With PBEsol ΔSCF on r²SCAN+rVV10 geometries, we obtain for a surface Zr atom (bonded to 8 O; 1.9 Å below the adsorbate-free surface's top heavy atom) beside intact adsorbed BCl3 on hydroxylated monoclinic ZrO2(-111), with 4.5 bridging OH per nm² (coverage 0.75 per nm²) (remark: its lab check passed, but had no case like this; a bond of the surface opens; less sure for a transition metal in a compound) a Zr 3d5/2 BE shift from the substrate signal of 0.20 eV.